First-principles data

Si(110), with one H on each top Si atom versus amorphous HfO2 with 6.7 OH per nm², initial uptake of MoO2Cl2 with no inhibitor, precursor at 10 Pa | transition-state theory on optB88-vdW//r²SCAN+rVV10 (no better than guessing on published processes) (remark: r2SCAN+rVV10 missed its lab check on sticking probabilities; first steps on ideal surfaces, not a film's selectivity; one patch of a glass that a learned potential made; the limits are for a further step that takes 1 s or no time; this approach missed its lab check on selectivity) | lower limit of the log₁₀ uptake-rate ratio, H-terminated Si(110) to HfO<sub>2</sub>, at 250 °C: -12.5 | lower limit of the log₁₀ uptake-rate ratio, H-terminated Si(110) to HfO<sub>2</sub>, at 400 °C: -13.5 | lower limit of the log₁₀ uptake-rate ratio, H-terminated Si(110) to HfO<sub>2</sub>, at 550 °C: -12.0